{"compound": "6R-tantalum(IV) sulfide", "space_group": "No. 160", "method": "rev-vdW-DF2", "average DOS within approximately ±0.4 eV of the Fermi level [states/eV per atom]": 0.525}
{"compound": "ordered HfS0.5Se1.5", "space_group": "No. 11", "system": "freestanding sheet, 2 layers thick", "method": "TASK", "remark": "doubtful", "conduction-band effective mass [m0]": 0.43}
{"compound": "Ta3Mo", "space_group": "No. 2", "system": "neutral tantalum vacancy (V_Ta) (site 3 of 3), supercell size: 32 atoms", "method": "r²SCAN+SOC", "average DOS within approximately ±0.4 eV of the Fermi level [states/eV per atom]": 0.973}
{"compound": "(101) RuPt5Pd4 surface", "space_group": "No. 123", "system": "10.8 Å thick film", "method": "PBEsol", "E_vac − EF [eV]": 5.11}
{"compound": "WNi9Sn2", "space_group": "P4/mmm", "system": "Cd substituting for Sn, 1 in 8", "method": "HSE03", "average DOS within approximately ±0.4 eV of the Fermi level [states/eV per atom]": 0.556}
{"compound": "ordered SrAl0.25In0.75", "space_group": "No. 6", "method": "PBEsol", "formation energy [eV/atom]": -0.28}
{"compound": "(11-20) HfCuZn surface", "space_group": "No. 187", "system": "6.4 Å thick film", "method": "PBEsol", "average DOS within approximately ±0.2 eV of the Fermi level [states/eV per atom]": 0.876}
{"compound": "PdSbF6", "space_group": "Fm-3m", "system": "(001) surface, 4.2 Å film", "method": "MGGAC", "E_vac − EF [eV]": 6.58}
{"compound": "Cr5B6", "space_group": "Cmmm", "system": "Fe substituting for Cr (site 2 of 3), 1 in 20", "method": "PBEsol+DMFT", "largest long-lived d-shell local moment in the paramagnetic state [μB]": 0.968, "largest instantaneous d-shell magnetic moment [μB]": 1.910}
{"compound": "(11-20) RuRhCoAl3 surface", "space_group": "No. 156", "system": "8.3 Å thick film", "method": "HSE06", "computed VBM–CBM gap [eV]": 0.00}
{"compound": "Hf3N2O3", "space_group": "No. 36", "method": "PBEsol", "computed widest DOS gap near the Fermi level EF [eV]": 3.224, "computed highest occupied to lowest unoccupied eigenvalue gap [eV]": 3.224}
{"compound": "MoPd12", "space_group": "No. 204", "system": "neutral interstitial molybdenum (Mo_i), supercell size: 26 atoms", "method": "r2SCAN", "average DOS within approximately ±0.4 eV of the Fermi level [states/eV per atom]": 0.939}
{"compound": "Ca2Rh3Pt", "space_group": "No. 166", "system": "calcium-site barium (Ba_Ca), 1 of 8 replaced", "method": "r2SCAN", "average DOS within approximately ±0.4 eV of the Fermi level [states/eV per atom]": 0.779}
{"compound": "AuCu2InSn4", "space_group": "No. 164", "method": "PBEsol", "C33 [GPa]": 108.3, "C44 [GPa]": 26.32, "VRH Poisson's ratio": 0.366, "aggregate compressional wave velocity VP [km s⁻¹]": 3.451, "transverse sound velocity vt of the polycrystalline aggregate [km s⁻¹]": 1.589, "Debye temperature ΘD from the average sound velocity [K]": 191.3}
{"compound": "LaAu2ZnGa", "space_group": "No. 119", "system": "gold-site nickel (Ni_Au), 1 of 10 replaced", "method": "PET-OMat-S (machine-learned potential)", "remark": "doubtful: it relaxed to a cell whose proportions differ from the given one's by over 8%", "substitution energy E_sub [eV]": 0.50}
{"compound": "Ti3Ru2Pt", "space_group": "No. 123", "method": "PBEsol", "V/N [Å³ per atom]": 14.5}
{"compound": "(100) BaMg3Ga2 surface", "space_group": "No. 12", "system": "7.7 Å thick film", "method": "r2SCAN", "average nearest-neighbour interatomic distance [Å]": 2.829, "extent of the slab's atomic coordinates along the surface normal [Å]": 5.347, "minimum interatomic distance [Å]": 2.473}
{"compound": "Sr2GeO4", "space_group": "Fddd", "system": "(010) surface, 7.8 Å film", "method": "PBEsol", "electron affinity (EA) [eV]": 2.90}
{"compound": "(110) ordered Cd0.5Zn0.5S surface", "space_group": "No. 26", "system": "10.2 Å thick film", "method": "r2SCAN", "surface energy per unit area [J m⁻²]": 0.43}
{"compound": "PdZrMoSe6", "space_group": "No. 8", "system": "neutral boron in an interstitial position (B_i), 27-atom supercell, elemental reference states", "method": "r²SCAN+rVV10", "defect formation energy [eV]": 1.40}
{"compound": "Ti3Ir2Zn3", "space_group": "No. 189", "system": "neutral iridium-on-titanium antisite (Ir_Ti), 24-atom supercell, elemental reference states", "method": "HSE06", "remark": "doubtful: it includes the strain energy of another functional's geometry", "defect formation energy [eV]": 0.95}
{"compound": "Ta4C5", "space_group": "I4/m", "method": "mBEEF", "remark": "doubtful: it includes the strain energy of another functional's geometry", "formation energy [eV/atom]": -0.12}
{"compound": "Al2SeSTe", "space_group": "No. 9", "method": "r2SCAN", "energy at which optical absorption first reaches 10 per micrometre [eV]": 3.322, "R(589 nm) [%]": 19.28, "index of refraction n for 589 nm light": 2.565, "Im(ñ) at 589 nm": 0.000, "index of refraction n for 193 nm light": 2.182, "Im(ñ) at 193 nm": 2.029}
{"compound": "AuCu5", "space_group": "No. 65", "method": "mTASK", "average DOS within approximately ±0.4 eV of the Fermi level [states/eV per atom]": 0.256}